Simulation summary

Crystal, Space group, Case, Theory, Theoretical band gap [eV], experiment
In2GaBSbP3, "Pmm2, orthorhombic", -, PBEsol, 0.2, -
Ga7Sb5As2, "R3m, rhombohedral", at p = 1 GPa, PBE0+SOC, 0.6, -
BaBi2Al2O7, "R32, rhombohedral", -, HSE06, 4.6, -
Mg2STe, "P3m1, trigonal", uniaxially strained by -2% along [0001], r2SCAN, 2.2, -
Ga3Al2P4N, "R3m, rhombohedral", -, HSE06, 0.3, -
InAl4N4As, "R3m, rhombohedral", -, HSE06, 0.0, -
FeRu3Ga12, "Amm2, orthorhombic", +3.6% biaxial strain parallel to (001), HISS, 0.8, -
silicon dioxide (SiO2), "C2, monoclinic", -, evGW0@r2SCAN, 9.1, SiO2 (phase not stated): band gap = 9.0 eV (indirect)
TaRu2Cu, I-4m2, on the lattice of TaRu2Pt, PBEsol+SOC, 0.0, -
Ca2AlTaO6, "Fm-3m, cubic", -, HSE06, 5.2, -
MnAgF6, "R-3, rhombohedral", -, r2SCAN, 0.0, -
magnesium boron nitride (Mg3BN3), "P4/mmm, tetragonal", -1% biaxial strain parallel to (001), AK13, 1.8, -